According to MACE-MPA-0 (machine-learned potential), the neutral carbon vacancy (site 3 of 3) in Zr$_4$WC$_5$ in R$\bar{3}$m (30-atom cell, from the pure elements) has an E$_{form}$ of -0.32 eV.

At the PBEsol level, the (10$\bar{1}$0) surface plane of Au$_2$CuSn$_3$ in P$\bar{3}$m1 (3.7 Å film) shows a density of states within about 0.2 eV of the Fermi energy of 0.518 states/eV per atom.

At the PBEsol level, the (10-10) surface of Sc2CO in R-3m (3.7 Å film) shows a surface energy per unit area of 2.32 J m⁻².

According to PBE, a lutetium-on-calcium substitution in Ca$_2$SiCO$_6$ in R32 (1 in 8) has a substitutional energy of 1.12 eV.

According to rVV10, neutral interstitial gallium in ordered GaSe$_{0.625}$S$_{0.375}$ in P3m1 (48-atom cell, from the pure elements) (remark: doubtful: it includes the strain energy of another functional's geometry) has an E$_{form}$ of 1.65 eV.

At the rev-vdW-DF2 level, a neutral Te vacancy (next to 2 Mo and 1 W) in WMoTe4 in Pmma (24-atom cell) shows an average outward movement of the atoms coordinating the defect site of -0.113 Å and a greatest distance moved by any host atom of 0.147 Å.

According to LDA, Cl substituting for S in Pb2SSe in R-3m (1 in 7) has a substitutional energy of -0.26 eV.

According to PBE+D3, the (0 1 0) surface plane of ordered LiGaSe$_{1.5}$S$_{0.5}$ in Cm (5.9 Å film) has an electron affinity χ of 4.26 eV.